Calculated properties

Sr2Zn2(SO4)3S in P-1 (nonmagnetic calculation) was studied in r2SCAN, where its computed smallest direct gap equals 3.76 eV.
Within r2SCAN, Mg3Ga2O4 in Pm is found to have a formation energy from the elements of -2.32 eV/atom.
Within r2SCAN, filled skutterudite KFe4Sb12 is found to have a V/N of 23.3 Å³/atom.
ordered Mg2Ge0.5Si0.5O4 in F-43m was studied in AFQMC on the volume (with the RPA's size correction), where its AFQMC equilibrium volume equals 9.72 Å³/atom, its auxiliary-field quantum Monte Carlo correction to the volume equals 0.3 % and its bulk modulus from auxiliary-field quantum Monte Carlo equals 198 GPa.